When an ultrathin sheet of InGaSeTe (space group #160) (1 layer) is calculated with DFT (LDA) (remark: doubtful), the CBM depth below vacuum is 4.82 eV.
We ran rVV10 on substitutional niobium on the zirconium site (site 2 of 2) in ordered Hf0.25Zr0.75O2 (space group #38) (1 in 6) and found that its net spin magnetisation per cell is 0.999 μB and its largest local magnetic moment (spin contribution) is 0.728 μB.